| formula | symmetry | method | formation energy [eV/atom] |
|---|---|---|---|
| WMoGe4 | C2/m | r2SCAN+SOC | 0.02 |